Simulation summary

Calculations on P42/nmc ZrO2 containing 3.12 cation% Si and non-compensating O vacancies on 3.12% of the O sublattice (0 GPa, Zr31SiO62 quasirandom supercell, single configuration) with DFT (LDA) (remark: not checked against measurements) yield a mean optical permittivity of 6.10.